First-principles data

When orthorhombic Ba3BAsS7 (Pnma) is calculated with r²SCAN+rVV10, the phonon contribution to the Helmholtz free energy (T = 50 K) is 40 meV/atom, the phonon contribution to the Helmholtz free energy (T = 100 K) is 35 meV/atom, the phonon contribution to the Helmholtz free energy (T = 200 K) is 15 meV/atom, the phonon contribution to the Helmholtz free energy (T = 298 K) is -15 meV/atom, the phonon contribution to the Helmholtz free energy (T = 600 K) is -148 meV/atom and the phonon contribution to the Helmholtz free energy (T = 1000 K) is -382 meV/atom.
When monoclinic NiS6F2 (C2/m) is calculated with r²SCAN+rVV10, the phonon contribution to the Helmholtz free energy (T = 50 K) is 48 meV/atom, the phonon contribution to the Helmholtz free energy (T = 100 K) is 45 meV/atom, the phonon contribution to the Helmholtz free energy (T = 200 K) is 30 meV/atom, the phonon contribution to the Helmholtz free energy (T = 298 K) is 6 meV/atom, the phonon contribution to the Helmholtz free energy (T = 600 K) is -107 meV/atom and the phonon contribution to the Helmholtz free energy (T = 1000 K) is -313 meV/atom.
When orthorhombic Zn2BeO3 (Imm2) is calculated with DFT-r2SCAN, the phonon contribution to the Helmholtz free energy (T = 50 K) is 76 meV/atom, the phonon contribution to the Helmholtz free energy (T = 100 K) is 74 meV/atom, the phonon contribution to the Helmholtz free energy (T = 200 K) is 67 meV/atom, the phonon contribution to the Helmholtz free energy (T = 298 K) is 53 meV/atom, the phonon contribution to the Helmholtz free energy (T = 600 K) is -25 meV/atom and the phonon contribution to the Helmholtz free energy (T = 1000 K) is -181 meV/atom.
When orthorhombic Ag2TiSnS4 (Pmn21) is calculated with DFT-r2SCAN, the phonon contribution to the Helmholtz free energy (T = 50 K) is 29 meV/atom, the phonon contribution to the Helmholtz free energy (T = 100 K) is 23 meV/atom, the phonon contribution to the Helmholtz free energy (T = 200 K) is -3 meV/atom, the phonon contribution to the Helmholtz free energy (T = 298 K) is -39 meV/atom, the phonon contribution to the Helmholtz free energy (T = 600 K) is -191 meV/atom and the phonon contribution to the Helmholtz free energy (T = 1000 K) is -452 meV/atom.
When trigonal Bi2Sn2Te5 (P-3m1) is calculated with r²SCAN+rVV10, the phonon contribution to the Helmholtz free energy (T = 50 K) is 13 meV/atom, the phonon contribution to the Helmholtz free energy (T = 100 K) is 4 meV/atom, the phonon contribution to the Helmholtz free energy (T = 200 K) is -31 meV/atom, the phonon contribution to the Helmholtz free energy (T = 298 K) is -77 meV/atom, the phonon contribution to the Helmholtz free energy (T = 600 K) is -265 meV/atom and the phonon contribution to the Helmholtz free energy (T = 1000 K) is -573 meV/atom.
We ran DFT-r2SCAN on Ca3TeO6 (P21/c) and found that its phonon contribution to the Helmholtz free energy (T = 50 K) is 65 meV/atom, its phonon contribution to the Helmholtz free energy (T = 100 K) is 63 meV/atom, its phonon contribution to the Helmholtz free energy (T = 200 K) is 55 meV/atom, its phonon contribution to the Helmholtz free energy (T = 298 K) is 38 meV/atom, its phonon contribution to the Helmholtz free energy (T = 600 K) is -48 meV/atom and its phonon contribution to the Helmholtz free energy (T = 1000 K) is -218 meV/atom.
We ran r²SCAN+U on triclinic VWO4 (P-1) and found that its phonon contribution to the Helmholtz free energy (T = 50 K) is 71 meV/atom, its phonon contribution to the Helmholtz free energy (T = 100 K) is 70 meV/atom, its phonon contribution to the Helmholtz free energy (T = 200 K) is 63 meV/atom, its phonon contribution to the Helmholtz free energy (T = 298 K) is 49 meV/atom, its phonon contribution to the Helmholtz free energy (T = 600 K) is -28 meV/atom and its phonon contribution to the Helmholtz free energy (T = 1000 K) is -187 meV/atom.
When trigonal YCrTeO6 (P-31c) is calculated with r²SCAN+U, the phonon contribution to the Helmholtz free energy (T = 50 K) is 74 meV/atom, the phonon contribution to the Helmholtz free energy (T = 100 K) is 73 meV/atom, the phonon contribution to the Helmholtz free energy (T = 200 K) is 66 meV/atom, the phonon contribution to the Helmholtz free energy (T = 298 K) is 52 meV/atom, the phonon contribution to the Helmholtz free energy (T = 600 K) is -24 meV/atom and the phonon contribution to the Helmholtz free energy (T = 1000 K) is -180 meV/atom.
We ran DFT-r2SCAN on Sr2Re6S11 (R-3c) and found that its phonon contribution to the Helmholtz free energy (T = 50 K) is 43 meV/atom, its phonon contribution to the Helmholtz free energy (T = 100 K) is 40 meV/atom, its phonon contribution to the Helmholtz free energy (T = 200 K) is 26 meV/atom, its phonon contribution to the Helmholtz free energy (T = 298 K) is 2 meV/atom, its phonon contribution to the Helmholtz free energy (T = 600 K) is -111 meV/atom and its phonon contribution to the Helmholtz free energy (T = 1000 K) is -320 meV/atom.
We ran DFT-r2SCAN on monoclinic Ru(TeO3)2 (P21/c) and found that its phonon contribution to the Helmholtz free energy (T = 50 K) is 66 meV/atom, its phonon contribution to the Helmholtz free energy (T = 100 K) is 64 meV/atom, its phonon contribution to the Helmholtz free energy (T = 200 K) is 53 meV/atom, its phonon contribution to the Helmholtz free energy (T = 298 K) is 34 meV/atom, its phonon contribution to the Helmholtz free energy (T = 600 K) is -59 meV/atom and its phonon contribution to the Helmholtz free energy (T = 1000 K) is -238 meV/atom.
When SrLaAsTe (R3m) is calculated with r²SCAN+rVV10, the phonon contribution to the Helmholtz free energy (T = 50 K) is 20 meV/atom, the phonon contribution to the Helmholtz free energy (T = 100 K) is 14 meV/atom, the phonon contribution to the Helmholtz free energy (T = 200 K) is -13 meV/atom, the phonon contribution to the Helmholtz free energy (T = 298 K) is -51 meV/atom, the phonon contribution to the Helmholtz free energy (T = 600 K) is -212 meV/atom and the phonon contribution to the Helmholtz free energy (T = 1000 K) is -487 meV/atom.
We ran r²SCAN+rVV10 on monoclinic NaErCl4 (P2/c) and found that its phonon contribution to the Helmholtz free energy (T = 50 K) is 27 meV/atom, its phonon contribution to the Helmholtz free energy (T = 100 K) is 22 meV/atom, its phonon contribution to the Helmholtz free energy (T = 200 K) is -2 meV/atom, its phonon contribution to the Helmholtz free energy (T = 298 K) is -36 meV/atom, its phonon contribution to the Helmholtz free energy (T = 600 K) is -184 meV/atom and its phonon contribution to the Helmholtz free energy (T = 1000 K) is -439 meV/atom.
We ran DFT-r2SCAN on orthorhombic LaScS3 (Pnma) and found that its phonon contribution to the Helmholtz free energy (T = 50 K) is 37 meV/atom, its phonon contribution to the Helmholtz free energy (T = 100 K) is 34 meV/atom, its phonon contribution to the Helmholtz free energy (T = 200 K) is 18 meV/atom, its phonon contribution to the Helmholtz free energy (T = 298 K) is -8 meV/atom, its phonon contribution to the Helmholtz free energy (T = 600 K) is -130 meV/atom and its phonon contribution to the Helmholtz free energy (T = 1000 K) is -350 meV/atom.
When orthorhombic CaPtSb (Pnma) is calculated with DFT-r2SCAN, the phonon contribution to the Helmholtz free energy (T = 50 K) is 23 meV/atom, the phonon contribution to the Helmholtz free energy (T = 100 K) is 17 meV/atom, the phonon contribution to the Helmholtz free energy (T = 200 K) is -7 meV/atom, the phonon contribution to the Helmholtz free energy (T = 298 K) is -43 meV/atom, the phonon contribution to the Helmholtz free energy (T = 600 K) is -197 meV/atom and the phonon contribution to the Helmholtz free energy (T = 1000 K) is -462 meV/atom.
We ran DFT-r2SCAN on BP3N6 (P21/c) and found that its phonon contribution to the Helmholtz free energy (T = 50 K) is 126 meV/atom, its phonon contribution to the Helmholtz free energy (T = 100 K) is 126 meV/atom, its phonon contribution to the Helmholtz free energy (T = 200 K) is 123 meV/atom, its phonon contribution to the Helmholtz free energy (T = 298 K) is 117 meV/atom, its phonon contribution to the Helmholtz free energy (T = 600 K) is 74 meV/atom and its phonon contribution to the Helmholtz free energy (T = 1000 K) is -31 meV/atom.
We ran DFT-r2SCAN on Ti5P3 (P63/mcm) and found that its phonon contribution to the Helmholtz free energy (T = 50 K) is 48 meV/atom, its phonon contribution to the Helmholtz free energy (T = 100 K) is 47 meV/atom, its phonon contribution to the Helmholtz free energy (T = 200 K) is 37 meV/atom, its phonon contribution to the Helmholtz free energy (T = 298 K) is 18 meV/atom, its phonon contribution to the Helmholtz free energy (T = 600 K) is -82 meV/atom and its phonon contribution to the Helmholtz free energy (T = 1000 K) is -271 meV/atom.